When the (110) surface plane of Y₂CoZn intermetallic (P4/mmm) (4.8 Å film) is calculated with HSEsol, the calculated band gap is 0.00 eV.